First-principles data

DFT-r2SCAN run on tetragonal Ag₂CuTeS₄ (I4̄) finished: average net Bader charge per Ag atom = 0.45 e, average net Bader charge per Cu atom = 0.61 e, average net Bader charge per Te atom = 1.14 e, average net Bader charge per S atom = -0.66 e
DFT-r2SCAN run on orthorhombic CoRh₅ (Pmmm) finished: average net Bader charge per Co atom = 0.41 e, average net Bader charge per Rh atom = -0.08 e
DFT-r2SCAN run on Eu2H2BrCl (P4mm) finished: average net Bader charge per Eu atom = 1.50 e, average net Bader charge per H atom = -0.70 e, average net Bader charge per Br atom = -0.78 e, average net Bader charge per Cl atom = -0.82 e
r2SCAN+U+rVV10 run on monoclinic FrFe₂Cl₆ (C2) finished: average net Bader charge per Fr atom = 0.91 e, average net Bader charge per Fe atom = 1.45 e, average net Bader charge per Cl atom = -0.64 e
DFT-r2SCAN run on monoclinic SrPt₂AlSn (P2₁/m) finished: average net Bader charge per Sr atom = 1.43 e, average net Bader charge per Pt atom = -1.85 e, average net Bader charge per Al atom = 1.74 e, average net Bader charge per Sn atom = 0.52 e
DFT-r2SCAN run on orthorhombic NbMoC (Fdd2) finished: average net Bader charge per Nb atom = 1.11 e, average net Bader charge per Mo atom = 0.63 e, average net Bader charge per C atom = -1.74 e
DFT-r2SCAN run on monoclinic NiRu₂Ir₆ (C2/m) finished: average net Bader charge per Ni atom = 0.25 e, average net Bader charge per Ru atom = 0.33 e, average net Bader charge per Ir atom = -0.15 e
DFT-r2SCAN run on tetragonal MnPt₆Ag (P4/mmm) finished: average net Bader charge per Mn atom = 1.15 e, average net Bader charge per Pt atom = -0.25 e, average net Bader charge per Ag atom = 0.33 e